First-principles data

crystal; symmetry; case; functional; remark; result
Al5Co2CuNi2; P2/m, monoclinic; -; EAM (force field); -; lowest optical phonon at the zone centre (negative if imaginary) 71.22 cm⁻¹
Sr4Ga6O12S; I-43m; -; SevenNet-l3i5 (machine-learned potential); -; volume 19 Å³ per atom
Ba2LaCoO6; Fm-3m; +2% biaxial strain in the (001) plane; SCAN; -; net moment 0.2 μB per atom
NiCu6; Fmmm; -; DFT-PBEsol; -; lowest optical phonon at the zone centre (negative if imaginary) -58.18 cm⁻¹
Mn2O6SnZn; R3, rhombohedral; FM ordering; r2SCAN+rVV10; doubtful: it includes the strain energy of another functional's geometry; energy of formation -1.9 eV per atom
CaCoO8S2; C2/m, monoclinic; -; GW (G₀W₀@HSE06); -; calculated band gap 7.7 eV
Mn5W4; P-3m1; -; MS-PBEl; -; "density of states within about 0.2 eV of the Fermi level 0.797 states/eV per atom; spin polarisation near the Fermi level -11.20 %; largest spin moment on one atom 1.440 μB"
NTi6Y2; P-3m1, trigonal; -; PET-OMAD-S (machine-learned potential); -; "elastic constant C11 61.90 GPa; elastic constant C12 91.74 GPa; elastic constant C13 48.58 GPa; elastic constant C33 154.3 GPa; elastic constant C44 33.45 GPa"